Computed values

Formula & Symmetry & System & Theory & Remark & Result \\
\hline
orthorhombic ZnMg$_3$SeTe$_3$ & Pmm2 & - & r2SCAN & - & ε(0) 8 \\
V4B2SnGe & P-6m2 & - & r2SCAN & - & ab-plane electron-phonon resistivity at 300 K 27.97 uOhm cm; phonon resistivity ρ$_{ph}$ parallel to c at T = 300 K 42.55 uOhm cm; λ$_{ep}$ 0.333; electronic mean free path at T = 300 K 5.065 nm \\
cubic Co-Ti-Fe compound Co$_4$Ti$_3$Fe & Im-3m & - & EAM (force field) & - & average volume per atom 13 Å3/atom \\
tetragonal strontium mercury germanide SrHg$_2$Ge$_2$ & I4/mmm & - & PET-OMAD-S (machine-learned potential) & - & average volume per atom 24 Å3/atom \\
Mg2Zn2SnGeO8 & C2/m & - & HSE06+BSE & - & BSE refractive index at 589 nm 1.939 \\
orthorhombic silicon diselenide & C222 & - & r2SCAN+D3(BJ) & - & calculated lowest direct band-gap energy E$_{dir}$ 1.361 eV \\
hexagonal La-Hf compound LaHf$_3$ & P-6m2 & - & r2SCAN & - & average volume per atom 25 Å3/atom \\
In5SnSb3Te & P1 & - & r2SCAN & - & unit cell dimension a 6.588 angstrom; b 8.063 angstrom; unit cell dimension c 8.075 angstrom; density 5.505 g cm⁻³; nearest-neighbor distance averaged over all atoms 2.821 angstrom; Sb–neighbour distance averaged over the 4 closest atoms 2.843 angstrom \\
orthorhombic In$_2$Al$_2$GaSb$_4$As & Imm2 & - & PBEsol & without LO-TO splitting & highest-frequency Γ mode without LO–TO splitting 311 cm^-1 \\
tetragonal Mo-Zn compound MoZn$_3$ & P4/mmm & - & LDA & - & lowest Γ-point phonon frequency excluding acoustic modes (imaginary reported as negative) 95.75 cm^-1 \\
LiIn2AsS2 & I-4m2 & - & r2SCAN & - & mean κ$_{lat}$ (T = 300 K) 12.08 W/m·K; κ$_{ph}$(300 K) perpendicular to the c axis 15.09 W/m·K; directionally averaged lattice thermal conductivity at 300 K without isotope scattering 12.14 W/m·K \\
RhPdAs & P4/nmm & - & SOGGA11 & - & c$_{33}$ 275.9 GPa; c$_{44}$ 28.27 GPa; Poisson's ratio (Voigt–Reuss–Hill average) 0.360; polycrystalline P-wave velocity 4.606 km s⁻¹; polycrystalline shear wave velocity 2.152 km s⁻¹; Debye temperature from elastic constants 286.9 K \\
cubic yttrium zirconium fluoride YZrF$_6$ & Fm-3m & - & MS0 & - & E$_{form}$ -3.7 eV/atom \\
tetragonal Cr-Zn compound Cr$_2$Zn & I4/mmm & - & HSE06 & not the ground state; doubtful & density of states within about 0.2 eV of the Fermi energy 0.391 states/eV per atom; avg. Fermi velocity v$_F$ 3.579 10⁵ m/s \\
trigonal Hf-Fe-Pd compound Hf$_2$FePd$_9$ & P-3m1 & - & HSE06 & not the ground state & calculated band gap 0.0 eV \\
BaNi & P63/mmc & - & SevenNet-0 (machine-learned potential) & - & lowest Γ-point phonon frequency excluding acoustic modes (imaginary reported as negative) -139.9 cm^-1 \\
cubic strontium ruthenium hydride Sr$_2$RuH$_6$ & Fm-3m & ε$_{biax}$ = +2% in the (001) plane & HSE06 & - & calculated lowest direct band-gap energy E$_{dir}$ 3.647 eV \\
trigonal BaMgCu$_2$V$_2$O$_8$ & P-3 & - & PET-OMAD-S (machine-learned potential) & - & average volume per atom 12 Å3/atom \\
rhombohedral rubidium lanthanum selenide RbLaSe$_2$ & R-3m & - & r2SCANh & - & calculated band gap 3.1 eV \\
hexagonal zinc germanium nitride & P6$_3$/mmc & - & r2SCAN & - & lowest Γ-point phonon frequency excluding acoustic modes (imaginary reported as negative) -67.97 cm^-1 \\
SnSi3 & Cm & - & HSE06 & - & average volume per atom 23 Å3/atom \\
tetragonal rubidium zirconium bromide Rb$_2$ZrBr$_6$ & I4/m & - & B1WC & - & calculated band gap 3.9 eV \\
Fr2LiScBr2Cl4 & I4/mmm & - & AM05 & - & E$_{form}$ -1.9 eV/atom \\
rhombohedral cadmium rhodium fluoride CdRhF$_6$ & R-3 & - & PBEsol & without LO-TO splitting & highest-frequency Γ mode without LO–TO splitting 591 cm^-1 \\
trigonal indium gallium aluminum antimonide InGa$_2$Al$_3$Sb$_6$ & P3m1 & - & r2SCAN & - & lowest Γ-point phonon frequency excluding acoustic modes (imaginary reported as negative) 29.42 cm^-1 \\
monoclinic NaLiH$_4$O$_2$BrI & Pm & under 2 GPa pressure & DD-r2SCANH & - & calculated band gap 6.7 eV \\
monoclinic hafnium tin platinum selenide Hf$_2$SnPtSe$_8$ & P2/m & +1.2% [100] uniaxial strain & HSE06+D3(BJ) & - & calculated band gap 0.0 eV \\
tetragonal B$_3$N$_2$As & I-4m2 & under 7.5 GPa pressure & r2SCAN & - & ΔV/V -2.732 % \\
tetragonal scandium zirconium aluminum carbide Sc$_2$ZrAlC & P4/mmm & - & MACE-MPA-0 (machine-learned potential) & - & G$_{VRH}$ 81.41 GPa; Hill-averaged Young's modulus 194.2 GPa; c$_{11}$ 198.6 GPa; c$_{12}$ 52.62 GPa; c$_{13}$ 55.04 GPa; c$_{33}$ 225.8 GPa \\
Ca6SeTe2S3 & C2 & - & HSE06 & - & calculated band gap 2.5 eV \\
Cu3Si & I4/mmm & - & HSE12 & - & calculated band gap 0.0 eV \\
BiSb3P4Te4 & P1 & - & r2SCAN+D4 & doubtful: it includes the strain energy of another functional's geometry & E$_{form}$ 0.1 eV/atom \\